Calculated properties

| crystal | system | method | remark | ΔE_TS relative to the clean surface (gas-phase reference for both) [eV] |
|---|---|---|---|---|
| reaction Ir(EtCp)(chd)* → Ir(chd)* + (EtCp)* on Ir(111) precovered with 5.6 CO per nm² | 1.61 nm² cell, chd: 1,3-cyclohexadiene | rev-vdW-DF2 | this method missed its lab check on clean surfaces' barriers; DFT didn't follow the whole path; the saddle is mainly another motion than the bond's breaking; the clean surface's value is doubtful | 0.22 |
| SiH3Cl(ads) → SiH3(ads) + Cl(ads) over Si-precovered (14.4 per nm²) Ru/Si-terminated RuSi(110) of the CsCl type | periodic surface cell of 0.97 square nanometres | RPBE//rev-vdW-DF2 | it binds differently on the clean surface | 1.12 |
| reaction C2H2* → 2 CH* on Al-terminated θ-CuAl2(001) precovered with 5.5 N per nm² | periodic surface cell of 1.46 square nanometres | r2SCAN+rVV10//rev-vdW-DF2 | the same calculation in rev-vdW-DF2 missed its lab check on clean surfaces' barriers; the barrier may be too high, as the path starts above the reactants' lowest state; the surface itself rearranges; the layer rearranges into a higher form than its reference, and a lower one may exist | -0.20 |
| elementary step H2O2(ad) → OOH(ad) + H(ad) on acac-modified Mo(110) (ligand density 2.3 nm⁻²) | 1.75 nm² cell, acac: acetylacetonate | optB88-vdW//rev-vdW-DF2 | the same calculation in rev-vdW-DF2 missed its lab check on clean surfaces' barriers; the layer has a lower arrangement that the search missed; only an estimate, as no saddle converged; a reactant or product has no intact minimum; the clean surface's cell may differ in width; the clean surface's value is doubtful | 0.50 |
| reaction Co(acac)3* → Co(CH3C(O)CHC(CH2)O)(acac)2* + H* on Si-terminated CoSi2(111) precovered with 2.0 acac per nm² | 1.49 nm² cell, acac: acetylacetonate | optB88-vdW//rev-vdW-DF2 | the same calculation in rev-vdW-DF2 missed its lab check on clean surfaces' barriers; it binds differently on the clean surface | 0.07 |
| reaction Ru(EtCp)(dmpd)* → Ru(dmpd)* + (EtCp)* on Ru(10-15) precovered with 5.9 NH per nm² | 1.69 nm² cell, dmpd: 2,4-dimethylpentadienyl | RPBE//rev-vdW-DF2 | the barrier may be far too high, as the path may not begin at the reactant's lowest pose; the saddle has no imaginary mode on a rigid slab; the layer rearranges into a higher form than its reference, and a lower one may exist; the search may have missed a lower arrangement of the layer; the clean surface's value is doubtful; it binds differently on the clean surface | 2.86 |
| reaction AlCl3* → AlCl2* + Cl* on Al-terminated RuAl(100) precovered with 1.9 dmbd per nm² | 1.61 nm² cell, dmbd: 2,3-dimethylbutadiene | RPBE//rev-vdW-DF2 | the saddle has no imaginary mode on a rigid slab; the layer rearranges into a higher form than its reference, and a lower one may exist; the clean surface's cell may differ in width; the clean surface's value is doubtful | 1.20 |
| reaction HCl* → Cl* + H* on Si-terminated MnP-type RhSi(011) (axes b < a < c) precovered with 8.8 Cl per nm² | periodic surface cell of 1.58 square nanometres | r2SCAN+rVV10//rev-vdW-DF2 | the same calculation in rev-vdW-DF2 missed its lab check on clean surfaces' barriers; the saddle has no imaginary mode on a rigid slab; it binds differently on the clean surface | 0.45 |
| the reaction CH3CH(CH3)OH* → CH3CH(CH2)OH* + H* on Rh(111) precovered with 1.9 (MeCp) per nm² | 1.57 nm² cell | rev-vdW-DF2 | this method missed its lab check on clean surfaces' barriers; it binds differently on the clean surface; the clean surface's cell may differ in width | 0.18 |
| the reaction SiH3N(CH3)2* → SiH2N(CH3)2* + H* on Si-terminated tetragonal WSi2(112) precovered with 6.4 Br per nm² | 1.24 nm² cell | r2SCAN+rVV10//rev-vdW-DF2 | the same calculation in rev-vdW-DF2 missed its lab check on clean surfaces' barriers; the layer has a lower arrangement that the search missed; the surface itself rearranges; the layer rearranges into a higher form than its reference, and a lower one may exist; DFT didn't follow the whole path; it binds differently on the clean surface | 1.51 |
| H loss from Si3H8* to form SiH3SiH2SiH2* and H* on the Si-terminated (111) facet of C54-type TiSi2 already bearing 8.8 Br adatoms per nm² | periodic surface cell of 1.36 square nanometres | RPBE//rev-vdW-DF2 | the layer has a lower arrangement that the search missed; the surface itself rearranges; counts from the reactant's rearranged layer; the top may be too high, as its layer is in a higher form than the reactant's; the search may have missed a lower arrangement of the layer; may include a further rebuilding of the surface; the layer is metastable; it binds differently on the clean surface | 2.84 |
| SiI2(ads) → SiI(ads) + I(ads) on NbSi2(10-12) (Si termination, Si precoverage 15.6 nm⁻²) | periodic surface cell of 1.53 square nanometres | rev-vdW-DF2 | this method missed its lab check on clean surfaces' barriers; the layer has a lower arrangement that the search missed; the surface itself rearranges; the layer is metastable; the clean surface's value is doubtful | -0.11 |
| the reaction MoCl5* → MoCl4* + Cl* on Si-terminated tetragonal MoSi2(112) precovered with 6.5 CH3 per nm² | 1.24 nm² cell | rev-vdW-DF2 | this method missed its lab check on clean surfaces' barriers; the layer has a lower arrangement that the search missed; the surface itself rearranges; may include a further rebuilding of the surface; it binds differently on the clean surface | 2.71 |
| reaction NiCp(NO)* → Ni(Cp)* + NO* on Si-terminated NiSi2(111) precovered with 7.8 H per nm² | periodic surface cell of 1.15 square nanometres | r2SCAN+rVV10//rev-vdW-DF2 | the same calculation in rev-vdW-DF2 missed its lab check on clean surfaces' barriers; the layer rearranges into a higher form than its reference, and a lower one may exist; it binds differently on the clean surface | 1.26 |
| the reaction PtCl2(CO)2* → PtCl2(CO)* + CO* on Si-terminated PtSi(011) (axes b < a < c) precovered with 15.8 Si per nm² | 1.58 nm² cell | RPBE//rev-vdW-DF2 | the search may have missed a lower arrangement of the layer; only an estimate, as no saddle converged; the clean surface's value is doubtful | 0.60 |
| SiH2Cl2* → SiH2Cl* + Cl* on CoSi(100) (Co/Si-terminated) with 2.6 nm⁻² of preadsorbed acetylacetonate | 1.56 nm² cell, acac: acetylacetonate | RPBE//rev-vdW-DF2 | the barrier may be too low, as DFT didn't follow the whole path; it binds differently on the clean surface; the clean surface's cell may differ in width | 2.03 |
| H2* → 2 H* on the (110) facet of Al3Ta, Al-terminated and precovered with 6.5 I per nm² | periodic surface cell of 1.4 square nanometres | optB88-vdW//rev-vdW-DF2 | the same calculation in rev-vdW-DF2 missed its lab check on clean surfaces' barriers; the layer has a lower arrangement that the search missed; the layer rearranges into a higher form than its reference, and a lower one may exist; the saddle is mainly another motion than the bond's breaking; it binds differently on the clean surface | -0.20 |
| reaction Si3H8* → SiH3SiHSiH3* + H* on Si-terminated IrSi(011) (axes b < a < c) precovered with 2.5 CH2CHCH2 per nm² | periodic surface cell of 1.57 square nanometres | optB88-vdW//rev-vdW-DF2 | the same calculation in rev-vdW-DF2 missed its lab check on clean surfaces' barriers; the layer rearranges into a higher form than its reference, and a lower one may exist; it binds differently on the clean surface; the clean surface's value is doubtful | 1.10 |
| reaction Ni(Me-amd)2* → Ni(Me-amd)* + Me-amd* on Al/Ni-terminated NiAl(110) precovered with 2.4 Me-amd per nm² | 1.64 nm² cell, Me-amd: N,N'-dimethylacetamidinate | r2SCAN+rVV10//rev-vdW-DF2 | the same calculation in rev-vdW-DF2 missed its lab check on clean surfaces' barriers; the barrier may be far too high, as the path may not begin at the reactant's lowest pose; the saddle has no imaginary mode on a rigid slab; it binds differently on the clean surface | 1.64 |
| the reaction Al(CH3)3* → Al(CH3)2* + CH3* on Al/Ir-terminated IrAl(110) precovered with 7.8 Cl per nm² | 1.02 nm² cell | r2SCAN+rVV10//rev-vdW-DF2 | the same calculation in rev-vdW-DF2 missed its lab check on clean surfaces' barriers; the layer rearranges into a higher form than its reference, and a lower one may exist; the clean surface was searched harder than the layer; only an estimate, as no saddle converged; it binds differently on the clean surface; the clean surface's value is doubtful | 1.37 |
| reaction Al(CH3)3* → Al(CH3)2* + CH3* on Al/Rh-terminated RhAl(110) precovered with 11.9 F per nm² | periodic surface cell of 1.01 square nanometres | optB88-vdW//rev-vdW-DF2 | the same calculation in rev-vdW-DF2 missed its lab check on clean surfaces' barriers; the layer has a lower arrangement that the search missed; the saddle has no imaginary mode on a rigid slab; the surface itself rearranges; counts from the reactant's rearranged layer; may include a further rebuilding of the surface; it binds differently on the clean surface; the clean surface's value is doubtful; the top lies below the separated reactants or products | -0.46 |
| TaF5(a) → TaF4(a) + F(a) on Si-terminated TaSi2(10-12) predosed to a coverage of 13.8 H atoms/nm² | periodic surface cell of 1.53 square nanometres | rev-vdW-DF2 | this method missed its lab check on clean surfaces' barriers; the layer rearranges into a higher form than its reference, and a lower one may exist; it binds differently on the clean surface | 0.60 |
| reaction Sc(N(CH3)2)3* → Sc(CH3NCH2)(N(CH3)2)2* + H* on Al/Sc-terminated Al3Sc(111) precovered with 5.4 C2H5 per nm² | periodic surface cell of 2.03 square nanometres | rev-vdW-DF2 | this method missed its lab check on clean surfaces' barriers; the barrier may be too high, as the path starts above the reactants' lowest state; it binds differently on the clean surface | 2.34 |
| the reaction Ni(acac)2* → Ni(CH3C(O)CHC(CH2)O)(acac)* + H* on Ni/Si-terminated NiSi(111) precovered with 3.9 I per nm² | 1.54 nm² cell, acac: acetylacetonate | RPBE//rev-vdW-DF2 | it binds differently on the clean surface | 2.47 |